At the r2SCAN+rVV10 level, a neutral Zr vacancy in Hf2Zr2Co2In5 [P2/m] (33-atom cell) shows a density of states within about 0.4 eV of the Fermi energy of 0.548 states/eV per atom.